Computed values

formula & system & theory & Voronoi spin population of the atom [electrons] & s contribution to the site's PAW-sphere spin magnetisation [electrons] & l = 1 component of the spin population in the atom's PAW sphere [electrons] & atomic d spin population ρ_d (PAW sphere) [electrons] \\
\hline
c-Si & (B_Si + Mn_i) complex, charge +1, spin 5/2, about C3v symmetry, nucleus: Si with 4 Si at 2.36 to 2.42 Å and 1 Mn at 2.82 Å, 2.82 Å from the atom with the most spin, mean of 3 alike & HSE & 0.035 & 0.003 & 0.011 & 0.002 \\